DFT results

Task: estimate the CHGNet 0.3.0 (machine-learned potential) result for rock-salt ZnO ([110]–[001] shear strain: +3%).
Answer: strain energy per atom 1.878 meV/atom and shear component of the stress tensor 1.980 GPa